Computed values

Compound & Symmetry & Case & Method & Specific surface energy [J m-2] \\
\hline
FeBe$_2$Si$_3$ & I4cm & (110)-oriented surface, non-spin-polarized & DFT (r2SCAN) & 1.57 \\